{"formula": "hcp Al", "case": "(11-20) surface, 8.5 Å film", "xc": "DFT-PBEsol", "remark": "doubtful", "electronic density of states near the Fermi level (within about 0.2 eV) [states/eV per atom]": 0.417}
{"formula": "W2C", "sg": "Pbcn", "xc": "DFT-PBEsol", "electronic density of states near the Fermi level (within about 0.4 eV) [states/eV per atom]": 0.470}